Calculated properties

According to ωB97M-V/SMD//B3LYP-D4 with no outer waters, aqueous [Ce(C10H12N2O8)(H2O)2] (distorted dodecahedral, singlet, ligand bound by 2 amine N and 4 carboxyl O; ligand, in any protonation state: ethylenediaminetetraacetate) has a HOMO eigenvalue of -10.110 eV, an E_LUMO (possibly a diffuse state) of -1.743 eV, an implicit solvation energy of -271.9 kJ/mol and a dipole moment μ of 1.39 D.
According to ωB97M-V/SMD//B3LYP-D4 with no outer waters, [Bi(C2H8N2)(OH)(H2O)4]²⁺(aq) (distorted pentagonal bipyramidal, singlet, ligand bound by 2 amine N; ligand, in any protonation state: ethylenediamine) has a HOMO eigenvalue of -10.250 eV, an E_LUMO (possibly a diffuse state) of 0.530 eV, an implicit solvation energy of -852.9 kJ/mol and a dipole moment relative to the centre of mass of 4.91 D.
According to ωB97M-V/SMD//B3LYP-D4 with no outer waters, aqueous [Al(C2H4NO2)(H2O)4]²⁺ (octahedral, singlet, ligand bound by 1 amine N and 1 carboxyl O; ligand, in any protonation state: glycinate) has a HOMO eigenvalue of -10.554 eV, an E_LUMO (possibly a diffuse state) of 0.304 eV, an implicit solvation energy of -1065.5 kJ/mol and a dipole moment relative to the centre of mass of 22.75 D.
At the ωB97M-V/SMD//B3LYP-D4 with no outer waters level, [AsO2(H3SiO4)2]⁻ in aqueous solution (tetrahedral, singlet, ligand bound by 2 O, protonated at O ×6; ligand, in any protonation state: silicate) shows a HOMO eigenvalue of -10.672 eV, an E_LUMO (possibly a diffuse state) of 0.483 eV, an implicit solvation energy of -303.5 kJ/mol and a dipole moment relative to the centre of mass of 10.36 D.
According to ωB97M-V/SMD//B3LYP-D4 with no outer waters, the neutral complex [Ta(C6H12NO3)(OH)2] in water (distorted octahedral, singlet, ligand bound by 3 alcohol O and 1 amine N; ligand, in any protonation state: triethanolamine) has a HOMO eigenvalue of -9.672 eV, an E_LUMO (possibly a diffuse state) of 0.837 eV, an implicit solvation energy of -90.2 kJ/mol and a dipole moment μ of 9.57 D.
At the ωB97M-V/SMD//B3LYP-D4 with no outer waters level, aqueous [Ce(C7H5O2)(H2O)7]²⁺ (capped square antiprismatic, doublet, ligand bound by 2 carboxyl O; ligand, in any protonation state: benzoate) shows a HOMO eigenvalue of -9.023 eV, an E_LUMO (possibly a diffuse state) of 0.240 eV, an implicit solvation energy of -924.3 kJ/mol and a dipole moment relative to the centre of mass of 22.78 D.
At the ωB97M-V/SMD//B3LYP-D4 with no outer waters level, [Zn(C2H2N3)(C2H3N3)(H2O)4]⁺(aq) (octahedral, singlet, ligand bound by 2 ring N, protonated at ring N; ligand, in any protonation state: 1,2,4-triazole) shows a HOMO eigenvalue of -9.489 eV, an E_LUMO (possibly a diffuse state) of 0.483 eV, an implicit solvation energy of -336.7 kJ/mol and a dipole moment relative to the centre of mass of 16.66 D.
According to ωB97M-V/SMD//B3LYP-D4 with no outer waters, the neutral complex [MoO2(C2HO4)2(H2O)] in water (distorted octahedral, singlet, ligand bound by 3 carboxyl O, protonated at carboxyl O ×2; ligand, in any protonation state: oxalate) has a HOMO eigenvalue of -10.839 eV, an E_LUMO (possibly a diffuse state) of -0.860 eV, an implicit solvation energy of -104.8 kJ/mol and a dipole moment μ of 9.52 D.